First-principles data

crystal	space group	functional	orbital magnetic moment of oxygen with spins along the b axis [μ_B]	orbital magnetic moment of oxygen with spins along c [μ_B]
F8Fe5O4	Cmmm, No. 65	r2SCAN + spin-orbit coupling	0.002	-0.001